{"formula": "CoFe2Mn6", "sg": "No. 38", "xc": "r2SCAN", "crystallographic density Dx [g/cc]": 7.15, "E_compound − E_competing phases [meV/atom]": 65, "atomization energy per atom [eV atom⁻¹]": 3.72, "total density of states (TDOS) at EF [per eV per atom]": 0.60}